Computed values

When Fe on Si's site in diamond cubic Si (space group Fd-3m) (charge 0, spin 2, about Cs symmetry, nucleus: Si with 4 Si at 2.35 to 2.36 Å, 5.94 Å from the atom with the most spin, mean of 2 alike) is calculated with DD-PBE0 on HSE06 geometries (remark: the isotropic part lacks core polarization), the ²⁹Si Fermi contact term is -3.83 MHz and the ²⁹Si anisotropic hyperfine parameter b (with A∥ = a + 2b) is -0.73 MHz.